At the r2SCAN meta-GGA level, monoclinic barium platinum iridium oxide (Ba$_{2}$Pt$_{3}$IrO$_{12}$) [C2/m] shows a nearest-neighbour bond length d(Ir–O) of 1.88 Å, a nearest-neighbour bond length d(Pt–O) of 1.95 Å and a nearest-neighbour bond length d(Ba–O) of 2.88 Å.